First-principles data

B3LYP-D4/C-PCM run on first transition state in the aqueous cleavage of the Ge-O bond of GeH(GeH3)2-OH (a cluster model of germanium) by OH⁻, 3 further explicit waters, etchant at 1 mol/L, associative path; at this point: Ge-O forms and H transfer finished: germanium–oxygen separation along the bond to the leaving group = 1.874 Å, imag. freq. (abs. value) = 633 1/cm, incipient Ge–O bond length = 2.757 Å, angle θ between the incipient bond and the bond to the leaving group (LG) = 171 °
PBEsol run on La/Na co-substituted Sr4Ti3O10 (Ruddlesden-Popper phase, 2 La and 2 Na replacing Sr in 2 f.u.), lowest arrangement found, stress-free, space group Pc (remark: not checked against measurements; the Ruddlesden-Popper cell can't hold tilts that may lower it; its symmetry isn't settled) finished: calculated E_gap = 2.14 eV
HSE06 on r2SCAN geometries run on a-InGaZnO4 model prepared by cooling at 3 K/ps, O atom (bonded to 2 In and 2 Zn; 3.25 Å from the defect) at an O vacancy (charge +2; the missing O was bonded to 1 Ga and 2 Zn; nearest metals Zn at 2.1 Å, Ga at 2.1 Å, Zn at 2.9 Å, In at 2.9 Å and Ga at 3.1 Å) (remark: such values missed their lab check; a learned potential made the glass; includes a lasting rearrangement of the glass) finished: nuclear quadrupole coupling constant C_Q of ¹⁷O = 2.80 MHz
r2SCAN+rVV10 run on O-covered ZrN(100) at a coverage of 9.5 O atoms/nm², starting from the clean surface, reaction H2O(g) → O(surface) + H2(g), 0.84 nm² cell (remark: not checked against measurements; a rebuilt layer, which a real surface needn't reach; the slab may be too thin) finished: coverage-averaged reaction energy, 0 → this coverage = -1.74 eV
HSE06-D3(BJ)//r2SCAN+rVV10 run on clean GaSb(110), reaction Al(CH3)3(g) → Al(CH3)2* + CH3* (dissociative adsorption; Al(CH3)2 goes to the Sb atom and CH3 to the Ga atom) at two bonded surface atoms (bare Ga and bare Sb), 1.58 nm² cell (remark: not checked against measurements) finished: adsorption energy before reaction (negative if bound) = -1.02 eV, ΔE_rxn from the separated reactants to the product = -1.36 eV
r2SCAN run on hexagonal AlV2C (space group P6_3/mmc, #194), B at an interstitial site, most stable site, B next to 3 Al and 3 V finished: ħω_min of the three B normal modes (frozen host) = 23 meV, energy quantum of the second-highest of the three localised boron vibrations with the host held fixed = 77 meV, vibrational quantum hν of B in a rigid host (stiffest of three modes) = 77 meV
HSE06 run on Si dangling bond (backed by two Si and one O) with added OH near the interface of SiO2 on Si0.75Ge0.25(001) strained to Si, 0.8 Å into the Si0.75Ge0.25 from interface 2 (remark: one site in one model; the site was built around H, so may be tight; a lower structure may be missing; not checked against measurements) finished: ΔE of passivation with O2 and H2 molecular references at EF = E_midgap(Si0.75Ge0.25), negative = exothermic = -4.00 eV, reaction energy of passivation by H2O with 1/2 H2 released (negative if exothermic), EF at mid-gap of Si0.75Ge0.25 = -1.38 eV
PBEsol run on hydroxylated α-cristobalite SiO2(101) (single silanols, 4.9 OH/nm²), band of the Si-O stretch of OH bonded to Si (the lower in wavenumber of 2 such; 2 modes per cell) at the reacting site after the step O-Ru(C5H5)(CO)2* + H2O → O-Ru(OH)(CO)2* + CpH (earlier: RuCpEt(CO)2 binds at O-H and loses Et as C2H6), 1.6 nm² cell (remark: not checked against measurements; the product may have lower forms) finished: IR intensity per cell with the field normal to the surface = 85 km/mol
rev-vdW-DF2 run on Ge(100)-(2×1) surface made up of H–Ge–Ge–SH dimers with all SH groups on one side of the row, band of the Ge-H stretch of GeH bonded to three Ge (one mode per cell) at the reacting site before the step S-H* + MoO2Cl2 → S-MoO2Cl* + HCl, 1.3 nm² cell finished: ⟨d⟩ of the stretching bonds = 1.558 Å
HSE06 on r2SCAN geometries run on In-Zn-O in the amorphous phase (In:Zn at. ratio 2:1), Zn atom (bonded to 4 O; 3.90 Å from the defect) at an O vacancy (charge +2; the missing O was bonded to 2 In and 1 Zn; nearest metals In at 2.4 Å, Zn at 2.6 Å, In at 2.8 Å, In at 3.0 Å and In at 3.1 Å) (remark: such values missed their lab check; a learned potential made the glass; the sign means little, as η is near 1) finished: C_Q (e²qQ/h) of ⁶⁷Zn = -15.6 MHz
ωB97M-V/SMD//B3LYP-D4 run on second transition state in the aqueous cleavage of the Si-O bond of Si(OH)3-OH by acid hydrolysis with H3O⁺, 4 further explicit waters, etchant at 1 mol/L, associative path; at this point: Si-O breaks and 2 H transfers finished: Si–O(leaving group) Wiberg bond index = 0.35, IAO net charge q(Si) of the central atom = 1.90 e, IAO atomic charge on the departing O atom = -0.71 e
RPBE//r2SCAN+rVV10 run on hydroxylated α-Al2O3(0001), with 15.3 bridging OH per nm², reaction O-H* + In(acac)3 → O-In(acac)2* + Hacac (first ligand exchange), 1.37 nm² cell (remark: r2SCAN+rVV10 missed its lab check on barriers; a higher saddle may lie on the way; crowded by its periodic images) finished: ΔE‡ relative to the adsorbed reactants = 1.48 eV, TS energy relative to isolated reactants = 2.67 eV, reverse barrier height measured from the adsorbed product state = 0.49 eV